Calculated properties

formula	system	method	remark	result
gas-phase dissociative ionization e⁻ + Pd(allyl)(NH2) → Pd(NH2)⁺ + allyl + 2 e⁻	-	CCSD(T)//ωB97X-D3(BJ)	not checked against measurements; a large triples correction	thermochemical threshold energy at 0 K 10.87 eV
amorphous InGaZnO4 of low density (5.24 g/cm³)	O atom (neighbours Ga at 1.86 Å (which has 4 O), Ga at 1.86 Å (4 O), In at 2.11 Å (5 O)), defect-free, quenched sample 1, 1 eV broadening, energy scale calibrated to ZnO's measured peak	r²SCAN with half a core hole	not checked against measurements; a learned potential made the glass	peak cross-section of the O K-edge absorption (1st of 2 peaks) 0.78 Mb; peak cross-section of the O K-edge absorption (2nd of 2 peaks) 1.31 Mb
substitutional Sn at a site 1.2 Å below the Rh(110) surface	-	r²SCAN+rVV10 on rescaled rev-vdW-DF2 geometries	the same calculation in rev-vdW-DF2 missed its lab check on pure metals; reference state: run without spin, though it may be magnetic	segregation energy (from the like site 5.2 Å deep, negative if this site is favored) -0.68 eV
wurtzite GaN co-doped with Ca (8.33% of cation sites) and Zr (8.33% of cation sites)	(0001) thin film under 0% biaxial strain, one quasirandom Ga40Ca4Zr4N48 supercell	DFT-r2SCAN	the same calculation in r2SCAN+rVV10 missed its lab check	optical permittivity perpendicular to c 5.72; optical permittivity along c 5.89
α-cristobalite SiO2(101) with 4.9 F per nm²	ligand transfer F* + Hacac → acac* + HF, which hands acac to a top Si atom (originally bonded to 3 O and 1 F), 1.63 nm² cell	ωB97M-V//r²SCAN+rVV10	not checked against measurements; the product has a lower form	reaction energy (from the separated reactants to the separated products) 0.67 eV; desorption energy of the gaseous product 0.44 eV
amorphous HfF4 (a-HfF4)	ligand transfer F* + BCl3 → Cl* + BFCl2, which hands Cl to a top Hf atom (originally bonded to 6 F), periodic surface cell, 1.39 nm² in area	transition-state theory on r²SCAN+rVV10	this method missed its lab check on barriers; a ligand has nearly transferred in the adsorbed state; a lower path may exist; much of the barrier may be the way back from a partly reacted state; one site of one small amorphous model	log10 of the rate constant of crossing the barrier in s⁻¹ (from the adsorbed state, 150 °C) 12.0
Al(CH3)2Br on Mo(321)	-	rev-vdW-DF2	this method missed its lab check; some starts fell apart, so it may be short-lived	adsorption energy (negative if bound) -2.89 eV; formation energy (against Al(s), HBr(g), CH4(g) and H2(g)) -2.74 eV
amorphous Si3N4, surface groups: 4.3 NH2/nm² + 4.3 NH/nm²	reaction [C2H3O2]* + Ru(cymene)(chd) → [C2H3O2]Ru(cymene)* + chd (Ru(cymene)(chd) = (1,3-cyclohexadiene)(p-cymene)ruthenium) at a full inhibitor layer of acetic acid (bound by AcOH + NH2* → C2H3O2* + NH3; 4.3 per nm²), 1.16 nm² of surface per supercell	optB88-vdW//r²SCAN+rVV10	not checked against measurements; from a constrained structure, not a true saddle; its edge-sharing tetrahedra may be unusually reactive; one patch of a glass that a learned potential made; the slab has a lower form; the true top may be higher	transition-state energy (relative to the separated reactants) 2.14 eV; activation barrier (from the adsorbed state) 3.37 eV
Al-terminated C15 Al2Lu(100) with a flat, clean surface	primitive surface unit cell	LAK + Boltzmann transport	the same calculation in r2SCAN missed its lab check on pure metals	diffuseness 1 - p of electron scattering (share of drift momentum lost, 0 if specular) 0.339; added resistivity times thickness per surface of a thick film (averaged over current directions) 8.24 μΩ cm nm; added resistivity times thickness per surface of a thick film (current along the less resistive of two perpendicular surface axes) 7.86 μΩ cm nm; added resistivity times thickness per surface of a thick film (current along the more resistive of two perpendicular surface axes) 8.60 μΩ cm nm; diffuseness 1 - p of electron scattering (share of drift momentum lost, 0 if specular) (before relaxation) 0.353; added resistivity times thickness per surface of a thick film (if it were fully diffuse) 24.32 μΩ cm nm
rearranged form of bare monoclinic HfO2(001)	recoil ejection of Hf from the surface, outward normal impulse on the hafnium atom, bound to the surface via 5 oxygen neighbors and recessed 0.92 Å from the highest atom, recoil energy 15.09 eV, one trajectory in a 1.06 nm² cell at 0 K	r²SCAN molecular dynamics	may be off, as the trajectory didn't conserve energy well	gain in potential energy (at 14.41 fs) 1.78 eV; gain in potential energy (at 26.91 fs) 3.56 eV; gain in potential energy (at 43.64 fs) 5.47 eV; gain in potential energy (at 61.62 fs) 7.31 eV; gain in potential energy (at 79.62 fs) 8.60 eV; gain in potential energy (at 104.89 fs) 10.13 eV
the aqueous cleavage of the B-F bond of [BF3-F]⁻ by OH⁻	3 further explicit waters, etchant at 1 mol/L, direct path with no adduct	r²SCAN-D4/SMD//B3LYP-D4	this method missed its lab check; the change with temperature is unreliable; continuum solvation is poor at so high a charge	log10 of the Eyring rate per bond in s⁻¹ (80 °C, 1 mol/L of etchant) -15.5
polar orthorhombic (Pca21) Hf0.5Zr0.5O2 with Ba on 3.12% of the cation sites and compensating vacancies on 1.56% of the O sites	(111) film at +3% biaxial strain, one quasi-random Zr16Hf15BaO63 cell, single domain, axis 1 the long one and 3 along the polarization as counted from fluorite	DFT (LDA)	not checked against measurements	piezoelectric constant e31 -2.15 C/m²; piezoelectric constant e32 -1.94 C/m²; piezoelectric constant e15 -0.41 C/m²; piezoelectric constant e24 0.70 C/m²
the gas-phase dissociative electron attachment e⁻ + GeH2F → GeH2⁻ + F	-	B2GP-PLYP-D3(BJ)//ωB97X-D3(BJ)	not checked against measurements	thermochemical threshold energy at 0 K 3.21 eV
B at the Σ9 (221)[1-10] symmetric tilt grain boundary in fcc Cu	one solute atom per 0.77 nm²	DFT-r2SCAN	this method missed its lab check	segregation energy from an interstitial site in bulk Cu (negative if bound) (most stable site) -1.36 eV
bare Si(111), with adatoms and rest atoms (2×2)	Cl atom (in Cl3Hf; bonded to Hf; one of 3 alike) of reacted HfCl4 (split into Cl3Hf (on Si) and Cl (on Si)), coverage 0.65 per nm²	HSE06 ΔSCF on r²SCAN+rVV10 geometries	its lab check passed, but had no case like this; the real surface's full reconstruction is left out; other products may be lower	core-level Cl 2p3/2 binding energy (from the vacuum level of the adsorbate-free surface, calibrated to one measured line) 203.32 eV
amorphous Al2O3 with 7.2×10¹⁴ OH/cm²	reaction WF6 → WF5* + F* at a full inhibitor layer of acetic acid (bound by AcOH + OH* → C2H3O2* + H2O; 5.4 per nm²), less one molecule per cell,, 1.11 nm² periodic slab, gas held at 10 Pa	transition-state theory on HSE06-D3(BJ)//r²SCAN+rVV10	not checked against measurements; a higher saddle may lie on the way; a surface atom is drawn up, over an unknown barrier; from a constrained structure, not a true saddle; one patch of a glass that a learned potential made; the reference layer relaxed to a lower form; the slab has a lower form; the top may be a constrained point on the way into the layer; with estimated vibrations	log10 of the rate constant of the reaction from the adsorbed state in s⁻¹ (400 °C) -9.1